Calculated properties

Compound & Case & Functional & Remark & Interatomic distance of the newly created Ga-O bond in the reaction product [Å] \\
\hline
amorphous InGaZnO$_{4}$ with 6.9 OH/nm² & reaction O-Ga(NMe2)2* + H2O → O-Ga(NMe2)(OH)* + HNMe2 (co-reactant's ligand exchange; following O-H* + Ga(NMe2)3 → O-Ga(NMe2)2* + HNMe2; the grafted Ga is bonded to one O and one OH of the surface), slab model with a 1.16 nm² lateral cell & r2SCAN+rVV10 & one patch of a glass that a learned potential made & 1.82 \\
hydroxylated monoclinic ZrO2(-111), with 2.3 terminal OH, 2.3 bridging OH and 2.3 H2O per nm² & reaction O-H* + GaMe3 → O-GaMe2* + CH4 (first ligand exchange), slab model with a 1.33 nm² lateral cell & r2SCAN+rVV10 & - & 1.93 \\